{"compound": "half-Heusler DyNiSb", "method": "r2SCAN + spin-orbit coupling", "remark": "The undoped crystal's own electrons and holes change the coefficient by 10 μV/K or more up to 10¹⁹ per cm³ at 600 K and up to 10²⁰ at 900 K, and the second set's often at heavier doping and lower temperature too. Those values hang on the gap, and on giving electrons and holes the same relaxation time. In the DFT code and without spin-orbit coupling, HSE06 gives these bands a gap of 0.45 eV", "undoped conductivity over relaxation time (300 K) [×10¹⁸ per Ω m s]": 0.0020, "undoped conductivity over relaxation time (600 K) [×10¹⁸ per Ω m s]": 0.28, "undoped conductivity over relaxation time (900 K) [×10¹⁸ per Ω m s]": 1.8}
{"compound": "Fe3(SO4)2(OH)5·2H2O", "space_group": "P1", "method": "r2SCAN+U+rVV10", "formation energy [eV per atom]": -1.39}